The reaction MeSO3H → O3SMe* + H* (by O-H scission, opening one of the surface's Si-O bonds; MeSO3H = methanesulfonic acid) on OH-terminated amorphous SiO₂ (4.1 OH nm⁻²) (surface cell area 1.45 nm², p = 10 Pa) was studied in transition-state theory on rev-vdW-DF2//r2SCAN+rVV10 (remark: this method missed its lab check on sticking probabilities; a lower path may exist; one patch of a glass that a learned potential made; the product can fall back, so it assumes a further step that takes 1 s; the slab has a lower form; with estimated vibrations), where its log10 of the net rate per site in s⁻¹, ignoring competing reactions (150 °C) equals -4.2, its log10 of the net rate per site in s⁻¹, ignoring competing reactions (250 °C) equals -5.8, its log10 of the net rate per site in s⁻¹, ignoring competing reactions (350 °C) equals -7.5 and its log10 of the net rate per site in s⁻¹, ignoring competing reactions (450 °C) equals -8.7.